DFT results

La5Ga4Al in P4/mmm, (110) surface, 10.5 Å film / PBEsol / WF: 2.8 eV
FeCuAl in P4/nmm, no. 129, (1 0 0) face, thickness t = 4.4 Å / HSE06 / WF: 3.9 eV
Mn2Zn5 in C2/c, no. 15, (1 0 0) face, thickness t = 11.7 Å / HSE06 (remark: not the ground state) / WF: 4.1 eV
beta-LiSn, (0 0 1) face, thickness t = 17.1 Å / optB88-vdW / WF: 3.8 eV
Mo3InS3 in P63/m, no. 176, (0001) face, thickness t = 4.4 Å / LDA / WF: 4.8 eV
BaCa2Sn in Cmcm, no. 63, (0 0 1) face, thickness t = 13.5 Å / PBEsol / WF: 2.4 eV
Nb4WSi3 in I4/mcm, no. 140, (1 0 1) face, thickness t = 11.2 Å / r²SCAN+SOC / WF: 4.0 eV
Y2ZrSb3 in I4/mmm, no. 139, (1 0 0) face, thickness t = 8.5 Å / r2SCAN / WF: 3.9 eV
TaRu2 in I41/amd, no. 141, (1 0 1) face, thickness t = 7.6 Å / r²SCAN+SOC / WF: 4.4 eV
MoMnAs in F-43m, no. 216, (1 1 0) face, thickness t = 11.9 Å / r²SCAN+rVV10 (remark: doubtful) / WF: 4.4 eV
Zr2Ni3CuGa2 in P3m1, (11-20) surface, 10.2 Å film / r2SCAN / WF: 4.4 eV
CaPtAl in P4/nmm, no. 129, (1 0 0) face, thickness t = 6.3 Å / MS0 / WF: 3.4 eV
Ag5Cu in Amm2, no. 38, (0 1 0) face, thickness t = 4.2 Å / HSE06 / WF: 4.2 eV
Hf2Se, (0001)-oriented film, ~12 Å thick, outermost Hf replaced by Zr / LDA / WF: 4.4 eV
BaAuGa2 in Cmcm, no. 63, (0 0 1) face, thickness t = 10.8 Å / WC / WF: 2.7 eV
TiVC2, (11-20)-oriented film, thickness ≈ 7 Å, indices referred to the ordered cell, W substituted for the outermost V / HSE06 / WF: 4.1 eV
Bi3Se3O in P63/m, no. 176, (0001) face, thickness t = 9.0 Å / PBEsol / WF: 4.1 eV
Ba3Zn2Ge4, (110)-oriented film, thickness ≈ 8 Å, indices referred to the ordered cell, Mg substituted for the outermost Zn / HSE06 / WF: 2.8 eV
Sr3Pd2Sn3 in C2/m, no. 12, (0 1 0) face, thickness t = 11.7 Å / HSE12s / WF: 3.6 eV
Ag2Al7 in P-31m, no. 162, (11-20) face, thickness t = 5.1 Å / MGGAC / WF: 4.4 eV
LiCrSe2 in R-3m, (11-20) surface, 3.7 Å film / r²SCAN+rVV10 / WF: 4.8 eV
Na3CrO4 in I-42m, (100) surface, 5.0 Å film / PBEsol / WF: 2.4 eV
W2CoPt in I4/mmm, no. 139, (1 0 0) face, thickness t = 7.5 Å / BLYP / WF: 4.3 eV
AgZn4 in Immm, no. 71, (0 0 1) face, thickness t = 6.8 Å / PBEsol / WF: 4.3 eV